{"compound": "thermal (plasma-free) ALD of Mo on Mo(111), MoCl₄ + O₂ chemistry", "system": "doses: 10 Pa for 2 s then 100 Pa for 10 s, with 5 s purges", "method": "a mean-field microkinetic model on r²SCAN+rVV10//rev-vdW-DF2 (worse than guessing on published processes)", "remark": "this model missed its lab check; saturation is unsure, as dense layers rebuild the surface; no growth of Mo, with solid MoO2 favoured; that may be false, as this functional puts deposition too far uphill", "net areal density of Mo atoms added per cycle at 100 °C [atoms/nm²]": 0.00, "net areal density of Mo atoms added per cycle at 200 °C [atoms/nm²]": 0.00, "net areal density of Mo atoms added per cycle at 300 °C [atoms/nm²]": 0.00, "net areal density of Mo atoms added per cycle at 400 °C [atoms/nm²]": 0.00}
{"compound": "thermal ALD, film: MoSi₂, starting surface: tetragonal MoSi₂(112), Si-terminated, pulse sequence: MoI₄, Si₃H₈", "system": "doses: 10 Pa for 2 s then 100 Pa for 10 s, with 5 s purges", "method": "a mean-field microkinetic model on optB88-vdW//rev-vdW-DF2 (worse than guessing on published processes)", "remark": "this model missed its lab check; growth from the precursor alone may be false; some by-products' volatility is assumed; saturation is unsure, as dense layers rebuild the surface; self-limited growth; the amount may depend on the film's assumed reach", "net areal density of Mo atoms added per cycle at 200 °C [atoms/nm²]": 7.1, "net areal density of Si atoms added per cycle at 200 °C [atoms/nm²]": 14, "net areal density of Mo atoms added per cycle at 300 °C [atoms/nm²]": 16, "net areal density of Si atoms added per cycle at 300 °C [atoms/nm²]": 31}
{"compound": "thermal ALD, film: Mo₃Si, starting surface: Mo₃Si(110), Si-terminated, pulse sequence: MoBr₄, Si₃H₈", "system": "doses: 10 Pa for 2 s then 100 Pa for 10 s, with 5 s purges", "method": "a mean-field microkinetic model on optB88-vdW//rev-vdW-DF2 (worse than guessing on published processes)", "remark": "this model missed its lab check; growth from the precursor alone may be false; some by-products' volatility is assumed; self-limited growth, off the film's composition", "net areal density of Mo atoms added per cycle at 100 °C [atoms/nm²]": 4.0, "net areal density of Si atoms added per cycle at 100 °C [atoms/nm²]": 8.0}